Calculations on Li5V2Mo3O10 in P1, no. 1 with r2SCAN+U+rVV10 yield a volume of 9.5 Å³/atom.